| Formula | Symmetry | Case | Theory | Remark | Result | measured |
|---|---|---|---|---|---|---|
| ZrInNaF<sub>6</sub> | P312 | - | HISS | - | calculated band gap E<sub>g</sub> 5.93 eV | - |
| Nb<sub>3</sub>Ta<sub>4</sub> | P6/mmm | (0001) plane strained biaxially by -3.6% | MACE-MPA-0 (machine-learned potential) | - | wavenumber of the lowest-lying optical phonon at the Brillouin zone centre (negative if imaginary) 94.67 cm-1 | - |
| BaGa3Al | I4mm | - | HISS | - | density of electronic states g(E) within roughly 0.2 eV on either side of the Fermi level 0.188 states/eV per atom | - |
| epsilon-Fe | - | - | DFT (PBEsol) | doubtful: two programs disagree under PBEsol | transverse sound velocity v<sub>t</sub> of the polycrystalline aggregate 4.705 km s⁻¹; Debye temperature from elastic wave velocities 725.8 K | Fe (856-layer polytype, Im-3m): Debye temperature = 455 K (calorimetric, from temperature where cv = 2.856R); Fe (Im-3m): transverse speed of sound = 3.26 km/s |
| low-pressure Mg<sub>3</sub>BN<sub>3</sub> | - | under 8 GPa pressure | HSE06 hybrid DFT | - | relative volume change -6.221 % | - |
| HfZnS<sub>3</sub> | R-3c | - | r2SCAN+D3(BJ)-ATM | - | mean electronic dielectric constant ε<sub>∞</sub> 8.185; long-wavelength index of refraction (isotropic average) 2.861 | - |
| YRhPtAu | Pmmm | - | DFT (PBEsol) | without LO-TO splitting | highest Γ-point phonon frequency 200 cm-1 | - |
| ZnCuIrBa | R3m | - | DFT (PBEsol) | - | wavenumber of the lowest-lying optical phonon at the Brillouin zone centre (negative if imaginary) 45.77 cm-1 | - |